DFT-r2SCAN run on I3La5O10Te2 (space group No. 12) finished: energy above hull = 0.0 meV/atom, cohesive energy = 5.55 eV/atom, density = 5.86 g/cm³, formation energy with spin-orbit coupling = -2.726 eV/atom
DFT-r2SCAN run on Ag2HfO8P2 (space group No. 147) finished: electron effective mass = 0.62 electron masses
DFT-r2SCAN run on CoFeRh2 (space group No. 123) finished: volume = 13.2 Å³ per atom
DFT-r2SCAN run on Mn2NNiPt (space group No. 123) finished: field gradient Vzz (Mn) = -6.13 ×10²¹ V/m², field gradient's asymmetry (Mn) = 0.02, quadrupole coupling size (Mn) = 48.9 MHz, highest NQR line (Mn) = 14.7 MHz, field gradient Vzz (Ni) = 1.87 ×10²¹ V/m², field gradient's asymmetry (Ni) = 0.00
DFT-r2SCAN run on IrRhY2 (space group No. 225) finished: formation energy = -0.89 eV per atom
DFT-r2SCAN run on GeIrLaSi (space group No. 63), Ir-193 Mossbauer data finished: isomer shift against Ir metal (Ir) = 0.83 mm/s
DFT-r2SCAN run on Au5Cu (space group No. 189) finished: absorption of a small sphere in water (400 to 700 nm) = 30 μm²/μm³, absorption of a small sphere in water (700 to 1350 nm) = 1.8 μm²/μm³
DFT-r2SCAN run on Ba13Nb14O42 (space group P-1) finished: bulk modulus = 187 GPa
r2SCAN with spin–orbit coupling run on InRh2Zr (space group No. 225) finished: spin magnetisation = 0.08 T
DFT-r2SCAN run on La3Pt4Sb4 (space group No. 71) finished: nearest neighbours (Pt–Sb) = 2.56 Å, nearest neighbours (La–Pt) = 3.25 Å
r2SCAN+U run on MnP3O9 (manganese(III) metaphosphate) (space group No. 2) finished: electron effective mass = 13.00 electron masses
r2SCAN shifted to the HSE06 gap run on H6K4Ru (space group No. 167) finished: calculated onset above band gap = 0.68 eV, onset of direct absorption at 10 per μm = 4.65 eV, direct absorption at 589 nm = 0.00 per μm, efficiency of an ideal solar cell 0.5 μm thick by direct absorption = 5.3 %
DFT-r2SCAN run on ramsayite (Na2O9Si2Ti2) finished: electron mass (along a) = 9.2 m_e, electron mass (along b) = 12 m_e
DFT-r2SCAN run on HfIn5Sc4 (space group No. 123) finished: electrons per atom (filled shells, Sc 3d) = 1.9, band centre from the Fermi level (filled shells, Sc 3d) = -1.42 eV, electrons per atom (filled shells, Hf 5d) = 3.1, band centre from the Fermi level (filled shells, Hf 5d) = -1.78 eV, electrons per atom (filled shells, In 5s) = 1.1, band centre from the Fermi level (filled shells, In 5s) = -6.01 eV
r2SCAN+rVV10 run on AgAuF5 (space group No. 15) finished: formation energy = -1.24 eV per atom
DFT-r2SCAN run on Ba2Ta2O7 (space group Imma) finished: electron density of states mass = 0.73 m_e, effective density of conduction states at 300 K = 1.6e+19 per cm³, distance to the next conduction band = 0.12 eV, hole mass = 2.3 m_e, hole density of states mass = 3.8 m_e, effective density of valence states at 300 K = 1.9e+20 per cm³